According to r2SCAN+rVV10 with PBEsol's Born charges and ε∞, TiO2 in its rutile form ((111)-oriented film under +1% biaxial strain, space group C2/c, axes of the ideal rutile cell with a ≤ b, single domain, 0 K, constant strain) (remark: this method missed its lab check; its symmetry isn't settled; undoped rutile TiO2 comes out much too soft) has a smallest eigenvalue of the static dielectric tensor of 218, an intermediate principal component of the diagonalized static dielectric tensor of 264 and a highest principal value of the static permittivity tensor of 630.